{"formula": "Ge(TeO₃)₂", "sg": "P2₁/c, No. 14", "xc": "r²SCAN", "shear modulus [GPa]": 25, "Young's modulus [GPa]": 62}
{"formula": "BiAsS₃", "sg": "Pnma, No. 62", "xc": "r2SCAN+rVV10", "lowest optical vibration at Γ [cm⁻¹]": -41, "highest vibration at Γ, with the longitudinal shift [cm⁻¹]": 371}
{"formula": "(0 0 1) YSbSe₃ surface", "sg": "P2₁/m, No. 11", "xc": "r²SCAN", "surface energy [J/m²]": 0.0}
{"formula": "InSnSe", "sg": "R3̄m, No. 166", "case": "orbitals: In Se Sn", "xc": "r2SCAN+rVV10", "depth of a free layer's highest filled level below the vacuum's [eV]": 4.735, "step in the vacuum level across a free layer [eV]": 0.00, "calculated excess of a free layer's band gap over the crystal's [eV]": 0.00, "net moment of a free layer [μB per nm²]": 0, "exfoliation energy [meV/Å²]": 17.0}
{"formula": "(1 0 0) MgCoNi surface", "sg": "Amm2, No. 38", "xc": "r²SCAN", "surface energy [J/m²]": 1.8}
{"formula": "Ti3Ru4Si", "sg": "R-3m", "case": "(10-10) surface", "xc": "r²SCAN", "work function [eV]": 3.8}
{"formula": "Ca7Sn3O2", "sg": "Cmmm", "case": "(010) surface", "xc": "r²SCAN", "surface energy [J/m²]": 0.5}
{"formula": "(101̄3) Y₂ScS₃ surface", "sg": "P3̄m1, No. 164", "xc": "PBEsol", "work function [eV]": 3.0}
{"formula": "(0 0 1) ThMn₂Si₂ surface", "sg": "I4/mmm, No. 139", "xc": "r²SCAN", "work function [eV]": 2.8}
{"formula": "YMo16O44", "sg": "R-3", "xc": "r²SCAN", "remark": "the magnetic order is undecided", "largest atomic moment [μB]": 0.07, "magnetisation [T]": 0.01, "size of the spin polarisation at Fermi level [%]": 86, "lead of parallel spins over the best other order [meV per magnetic atom]": 4}
{"formula": "CsNbB₂O₆", "sg": "Pmn2₁, No. 31", "xc": "DD-r2SCANH with spin-orbit coupling", "excess of the least direct gap over the band gap by DD-r2SCANH [eV]": 0.30}
{"formula": "NiIr₂F₉", "sg": "P321, No. 150", "xc": "r²SCAN", "formation energy [eV per atom]": -1.7}
{"formula": "Y6Sb5Se", "sg": "C2/m", "xc": "r²SCAN", "bulk modulus [GPa]": 66}
{"formula": "(1 3 1) CrB-type TaB surface", "xc": "r²SCAN", "surface energy [J/m²]": 3.6}
{"formula": "(1 1 2) CuAu-I ordered InGaAs₂ surface", "xc": "r²SCAN", "remark": "on (112), next to As and Ga", "barrier to splitting gaseous H2 in r2SCAN [eV]": 0.89, "energy of H2's fragments side by side in r2SCAN [eV]": -0.08, "transition-state energy for splitting H2 in r2SCAN [eV]": 0.89}
{"formula": "B2 YRh", "sg": "Pm3̄m, No. 221", "xc": "LDA", "magnetic moment [μB per atom]": 0.0}
{"formula": "Sc2IrCd", "sg": "Pmmm", "xc": "r²SCAN", "formation energy [eV per atom]": -0.7}
{"formula": "(0 0 1) Li₆Nb₂O₇ surface", "sg": "P1̄, No. 2", "xc": "r²SCAN", "remark": "on (001), C next to Li, H to O", "barrier to splitting adsorbed CH4 in r2SCAN [eV]": 1.45, "barrier to splitting gaseous CH4 in r2SCAN [eV]": 1.276, "energy of CH4's fragments side by side in r2SCAN [eV]": 1.19, "transition-state energy for splitting CH4 in r2SCAN [eV]": 1.28}
{"formula": "Hf2Ir", "sg": "Fd-3m", "xc": "r²SCAN", "formation energy [eV per atom]": -0.8}
{"formula": "TiV4W", "sg": "C2/m", "case": "(20-1) surface", "xc": "r²SCAN", "surface energy [J/m²]": 2.6}
{"formula": "(0 3 1) Y₃Ni₂Al₉ surface", "sg": "Immm, No. 71", "case": "NSP calculation", "xc": "r²SCAN", "surface energy [J/m²]": 1.5}
{"formula": "Hf₂B₃", "sg": "Cmcm, No. 63", "xc": "r²SCAN", "elongation of the equilibrium shape": 1.02, "flatness of the equilibrium shape": 1.28, "share of the equilibrium shape on its main form of face [%]": 38.6, "mean surface energy of the equilibrium shape [J/m²]": 2.78, "formation energy of a 5 nm particle [eV per atom]": -0.704, "sphericity of the equilibrium shape": 0.92}
{"formula": "AgCdSb", "sg": "F4̄3m, No. 216", "xc": "r²SCAN", "density [g/cm³]": 7.84, "energy above competing phases [meV/atom]": 67, "cohesive energy [eV/atom]": 2.17, "states at Fermi level [per eV per atom]": 0.29}
{"formula": "AgAlTe2", "sg": "I-42d", "case": "(110) surface", "xc": "r2SCAN+rVV10", "semilocal ionisation energy [eV]": 5.38, "semilocal electron affinity [eV]": 3.67}
{"formula": "Sc₂Ni₂Sn", "sg": "P4/mbm, No. 127", "xc": "r²SCAN", "elongation of the equilibrium shape": 1, "flatness of the equilibrium shape": 1.122, "share of the equilibrium shape on its main form of face [%]": 35, "mean surface energy of the equilibrium shape [J/m²]": 1.44, "formation energy of a 5 nm particle [eV per atom]": -0.406, "sphericity of the equilibrium shape": 0.96}
{"formula": "PdGe64", "sg": "R-3m", "case": "interstitial P", "xc": "r²SCAN", "remark": "with the framework broken", "binding energy of one added P atom [eV]": -2.54}
{"formula": "SrV₂O₆", "sg": "Pnma, No. 62", "xc": "HSE06", "remark": "without LO-TO splitting", "highest zone-center phonon [cm⁻¹]": 1107}
{"formula": "LiCr₃O₈", "sg": "C2/m, No. 12", "xc": "HSE06", "calculated least direct gap [eV]": 3.36, "density [g/cm³]": 3.36, "energy above competing phases [meV/atom]": 58}
{"formula": "Be₃As₂", "sg": "Ia3̄, No. 206", "case": "NSP calculation", "xc": "r2SCAN+rVV10", "formation energy [eV per atom]": -0.1}
{"formula": "LaPtCuSn2", "sg": "P21/m", "case": "neutral Cu vacancy, Cu-rich", "xc": "r²SCAN", "formation energy [eV]": 0.6}
{"formula": "Mg₅Au₄Ge", "sg": "P4/mmm, No. 123", "xc": "r²SCAN", "formation energy [eV per atom]": -0.5}
{"formula": "Mn₂₄Al₅", "sg": "I4̄3m, No. 217", "xc": "r²SCAN", "bulk modulus [GPa]": 75}